the tricalcium tungstate (21-34) surface (R-3) (terminated by Ca over CaO<sub>3</sub>, from the bulk band edges) was studied in r2SCAN meta-GGA, where its VBM depth below vacuum equals 5.62 eV.